DFT results

Crystal, Symmetry, Functional, Volume [Å³/atom]
Ba₃O₂(O₂), Cmcm, r²SCAN, 19.9